When InP with 1.2×10¹⁵ cm⁻³ Ca at +0.52% strain is calculated with VASP (r²SCAN) (remark: the next with an even envelope), the energy gap to the next level is 21.9 meV.
We ran our DFT code (r²SCAN) on WS2, doped with 10^20.35 cm⁻³ Ta, grown at 1100 °C with anion share 0 (remark: an upper limit) and found that its log₁₀(compensating charge density/cm⁻³) is 12.
We ran our DFT code (PBEsol) on Al2O3: α-Al2O3 with 3 H added, in charge state +1, structure d0aaad and found that its energy relative to the initial configuration is -2.10 eV.
When the (101) surface plane of MgPt8Ag in Pm is calculated with PBE, the E_surf is 1.40 J m-2.